Computed values

crystal & symmetry & method & computed energy band gap [eV] \\
\hline
Y$_2$TiTe$_4$ & C2/m & HSE06 & 1.08 \\
BaCoRhO$_6$ & P1 & r²SCAN+U & 0.46 \\
MnUF$_6$·3H$_2$O & C2/c & HSE06 & 3.54 \\
RbCeTe$_4$ & P4/nbm & r²SCAN+rVV10 & 0.68 \\